DFT results

Compound, System, Theory, Remark, Core-level Zn 2p binding-energy shift (relative to its element's mean in the defect-free film) [eV]
a-InGaZnO₄ obtained at a quenching rate of 270 K ps⁻¹, "Zn atom (neighbours O at 1.96, 2.10, 2.17 and 2.19 Å; H at 1.65 Å; nearest metal Ga at 2.84 Å; 1.65 Å from the defect) at interstitial H (charge -1; as H on metal; nearest metals Zn at 1.6 Å, In at 1.9 Å, Zn at 2.9 Å, In at 3.1 Å and Ga at 3.2 Å)", HSE06 ΔSCF on r2SCAN geometries, "not checked against measurements; a learned potential made the glass; usually not the lowest form at this charge; without the cell's charged background, about 0.2 eV higher per unit of positive charge", 0.21